Calculated properties

* orthorhombic PbGeSTe in Pmmn, no. 59: GGA-PBE (remark: doubtful) electron effective mass m* 0.15 m_0
* monoclinic Ta2O5 (tantalum pentoxide) in Cm, no. 8, +4.5% [010]/[001] shear strain: r²SCAN electron effective mass m* 2.55 m_0
* tetragonal PbSnCl4 in P4/nmm, no. 129: rVV10 electron effective mass m* 0.36 m_0
* monoclinic Mg4HfSiO8 in C2/m, no. 12, at p = 8 GPa: r²SCAN electron effective mass m* 0.49 m_0
* LaLuO3 in P3m1: PBE+D3(BJ) (remark: doubtful) electron effective mass m* 1.28 m_0
* monoclinic ordered YGa1.5Al1.5N4 in Pm, no. 6: GGA-PBEsol electron effective mass m* 0.29 m_0
* tetragonal ScPb2SbO6 in P4/mmm, no. 123, +3.6% biaxial strain parallel to (100): GGA-PBE electron effective mass m* 0.35 m_0
* monoclinic ordered Ge0.5Si0.5O2 in C2, no. 5, -0.75% [100] uniaxial strain: GGA-PBE electron effective mass m* 0.60 m_0
* α-quartz-type gallium arsenate in P3121, no. 152, -2.4% [11-20] uniaxial strain: GGA-PBEsol electron effective mass m* 0.41 m_0
* orthorhombic SnSi5 in Imm2, no. 44: GGA-PBE (remark: doubtful) electron effective mass m* 0.27 m_0
* cubic ordered In0.75Ga0.25P in P-43m, no. 215: PBE+D3 electron effective mass m* 0.07 m_0
* Na2ZnSiO4 in C2221: GGA-PBEsol electron effective mass m* 0.42 m_0
* monoclinic PbCd5S2Se4 in Cm, no. 8: GGA-PBEsol electron effective mass m* 0.20 m_0
* monoclinic CdScS2Cl in P2/m, no. 10: LDA electron effective mass m* 0.26 m_0
* trigonal Mg2SiO4 (magnesium orthosilicate) in P-3m1, no. 164, +2% [0001] uniaxial strain: LDA electron effective mass m* 0.41 m_0
* MoS2 (molybdenum disulfide), free-standing 2D crystal: RPBE electron effective mass m* 0.46 m_0
* monoclinic ordered Cd0.75Zn0.25Se in Pm, no. 6, +2.4% [100] uniaxial strain: GGA-PBEsol electron effective mass m* 0.06 m_0
* Ga2PAs in P-4m2, -0.5% biaxial strain in the (100) plane: GGA-PBE electron effective mass m* 0.05 m_0
* γ-magnesium orthogermanate: GLLB-SC (remark: doubtful: the pseudopotential, basis or grid may have caused an error) electron effective mass m* 0.39 m_0
* In2Al3P2As3 in R3m: PBEsol+D3 electron effective mass m* 0.36 m_0
* monoclinic GaB4P5 in Cm, no. 8, +2.4% (001) biaxial strain, out-of-plane dimension fixed: GFN1-xTB (tight binding) electron effective mass m* 0.08 m_0
* hexagonal InVC2 in P63mc, no. 186: GGA-PBEsol electron effective mass m* 0.79 m_0
* monoclinic SnPtS4 in C2/m, no. 12, ε = +3% along [001], all other strain components zero: PBE+D3(BJ) electron effective mass m* 0.60 m_0
* monoclinic ordered W0.75Mo0.25SeTe in Cm, no. 8: optB88-vdW electron effective mass m* 0.52 m_0
* orthorhombic ordered Sn0.5Ge0.5Se0.5Te0.5 in Pmn21, no. 31, ε = +1.5% along [100], all other strain components zero: rev-vdW-DF2 (remark: doubtful) electron effective mass m* 0.23 m_0
* ordered W0.5Mo0.5Te2, free-standing 2D crystal: PW91 (remark: doubtful) electron effective mass m* 0.51 m_0
* ScCu2InO4 in P-3m1: GGA-PBEsol electron effective mass m* 0.48 m_0
* trigonal ordered Ge0.25Si0.75 in P3m1, no. 156, at p = 2 GPa: GGA-PBEsol (remark: doubtful: the gap is so narrow that the bands may be inverted) electron effective mass m* 0.27 m_0
* hexagonal Ge3Hf3N8 in P-6, no. 174, -3% (0001) biaxial strain, out-of-plane dimension fixed: GGA-PBEsol electron effective mass m* 0.32 m_0
* cubic TlO4Cl in F-43m, no. 216, +1.5% biaxial strain parallel to (110): revPBE (remark: doubtful) electron effective mass m* 0.83 m_0
* triclinic ordered InAl0.5Ga0.5Se3 in P1, no. 1, at the lattice parameters of In2AlGaS6: GGA-PBE electron effective mass m* 0.14 m_0
* NaBiS2 in I41/amd, +3% biaxial strain in the (001) plane: r²SCAN electron effective mass m* 0.17 m_0